DFT results

PbFe2SnO6 [R3], +2.25% shear strain between [1-100] and [11-20]; DFT (PBE); magnetization M: 0.00 μ_B/atom
GeO8SiSn2 [Cmm2], +3% biaxial strain in the (010) plane; MACE-MPA-0 (machine-learned potential); V/N: 11.1 A^3/atom
HoPtBi [P42/mmc]; DFT (PBEsol); ρ_calc: 12.36 g/cm^3; nearest-neighbor distance averaged over all atoms: 2.921 Å
GaIn2P3 [Imm2]; DFT (PBEsol); calculated lowest direct bandgap: 0.808 eV
SSeSn [P2/m], +3% uniaxial strain along [001], other dimensions held; PBE+D3; calculated lowest direct bandgap: 0.990 eV
β-silicon nitride; DFT (PBE); electron band mass: 0.50 m_e; vs measured: Si3N4 (amorphous): electron mass = 0.5 m_e (film, approximate value)
OTeZr [I-4m2]; DFT (PBE); calculated band-gap energy: 0.00 eV
Ga6SSe2Te3, 2D sheet, +6% uniaxial strain along a shortest lattice vector; DFT (PBE); nearest-neighbor distance averaged over all atoms: 2.524 Å; thickness d from the bottommost to the topmost atom: 4.864 Å; minimum first-shell distance around Te: 2.668 Å; maximum distance from Te to its first-shell neighbors: 2.701 Å; in-plane lateral strain: -1.008 %